- RbC2N2Br (C2/m): HSE06 calculated smallest valence-to-conduction band gap at the same k-point 6.750 eV
- Al<sub>4</sub>N<sub>3</sub>P (P3m1), external pressure of 9 GPa: PBEsol lowest zone-centre optic mode frequency (negative when imaginary) 83.31 1/cm